Calculations on ZnGa2Se2S2 [C2] with GGA-PBEsol yield an average high-frequency dielectric constant of 7.214 and a polarization-averaged long-wavelength refractive index of 2.686. With EV93, we obtain for Si2CN4 [Aea2] an average high-frequency dielectric constant of 3.401 and a polarization-averaged long-wavelength refractive index of 1.844. With GGA-PBEsol, we obtain for Na4GaICl4 [C2/m] an average high-frequency dielectric constant of 3.269 and a polarization-averaged long-wavelength refractive index of 1.808. With GGA-PBEsol, we obtain for Ag2GaBSe2S2 [C2] an average high-frequency dielectric constant of 8.769 and a polarization-averaged long-wavelength refractive index of 2.961. With DFT-LDA, we obtain for cadmium gallate [P-42m] (+2.4% biaxial (001) strain at constant perpendicular cell length) (remark: doubtful) an average high-frequency dielectric constant of 4.104 and a polarization-averaged long-wavelength refractive index of 2.026. With GGA-PBEsol, we obtain for Rb2K3NaO2Te [Pmm2] (remark: doubtful) an average high-frequency dielectric constant of 3.747 and a polarization-averaged long-wavelength refractive index of 1.936. When H2CdO2 (P-3m1) is measured, the refractive index is 1.7 (at 589 nm, along c). With r²SCAN+D3(BJ)-ATM, we obtain for H2CdO2 [Cm] an average high-frequency dielectric constant of 3.235 and a polarization-averaged long-wavelength refractive index of 1.798. Calculations on Na3In3SeS5 [P31m] with r2SCAN meta-GGA yield an average high-frequency dielectric constant of 5.542, a polarization-averaged long-wavelength refractive index of 2.354 and a linear birefringence (e-ray index minus o-ray index) of -0.330. With GGA-PBEsol, we obtain for AlGaAsSb [Cc] (remark: doubtful) an average high-frequency dielectric constant of 13.30 and a polarization-averaged long-wavelength refractive index of 3.646. With DFT-LDA, we obtain for Mg2HgZnTe4 [Pmm2] (remark: doubtful) an average high-frequency dielectric constant of 8.247 and a polarization-averaged long-wavelength refractive index of 2.872. With GGA-PBEsol, we obtain for Mg2Cd3S5 [R-3m] (+2% biaxial strain in the (10-10) plane, other dimensions held) (remark: doubtful) an average high-frequency dielectric constant of 7.608 and a polarization-averaged long-wavelength refractive index of 2.758. With r2SCAN meta-GGA, we obtain for Mg3Zn2Te5 [I-4m2] an average high-frequency dielectric constant of 5.971 and a polarization-averaged long-wavelength refractive index of 2.444. With r2SCAN meta-GGA, we obtain for Sn5SiO12 [Cm] an average high-frequency dielectric constant of 3.280 and a polarization-averaged long-wavelength refractive index of 1.811. With GGA-PBEsol, we obtain for SrY2O4 [Pnma] an average high-frequency dielectric constant of 4.229 and a polarization-averaged long-wavelength refractive index of 2.056. With GGA-PBEsol, we obtain for Li2CdSnSe2Te2 [C2] (using the Li2CdGeSe2Te2 cell parameters) (remark: doubtful) an average high-frequency dielectric constant of 7.906 and a polarization-averaged long-wavelength refractive index of 2.812. With r²SCAN+D4, we obtain for KNaCa2Cl2Br4 [Amm2] an average high-frequency dielectric constant of 2.844 and a polarization-averaged long-wavelength refractive index of 1.686.